Calculated properties

When CoCu4Ni3 in No. 35 is calculated with BEEF-vdW, the net magnetic moment μ is 0.34 μB/atom.
We ran LDA on diiron silicide in No. 164 ([0001] axis strained uniaxially by +1.6%) and found that its net magnetic moment μ is 0.64 μB/atom.
We ran PBEsol on Fe3Mn2Ni2 in No. 107 (ε_biax = -2% in the (110) plane) (remark: doubtful: the cells may be in different spin or electronic states, so their differences needn't come from the stated change) and found that its net magnetic moment μ is 0.39 μB/atom.
We ran r2SCAN on Cu2ErLaSi2 in No. 164 and found that its net magnetic moment μ is 0.50 μB/atom.
When CoIrMnSn in No. 216 is calculated with LDA, the net magnetic moment μ is 1.25 μB/atom.
We ran r2SCAN on CdCr3O8Zn in No. 186 and found that its net magnetic moment μ is 0.46 μB/atom.
When Ni3PdPt2 in No. 10 is calculated with BLYP+SOC, the net magnetic moment μ is 0.43 μB/atom.
We ran LDA on Al2Fe3Mn in No. 65 (at 8 gigapascals) and found that its net magnetic moment μ is 0.23 μB/atom.
We ran SCAN+rVV10 on FeInRh2 in No. 123 and found that its net magnetic moment μ is 1.12 μB/atom.
We ran optB88-vdW on CuRh in No. 221 and found that its net magnetic moment μ is 0.47 μB/atom.
When TiCo4Ge3 in I4/mmm is calculated with r2SCAN, the net magnetic moment μ is 0.48 μB/atom.
We ran PBEsol on CuO2Zn in No. 141 and found that its net magnetic moment μ is 0.14 μB/atom.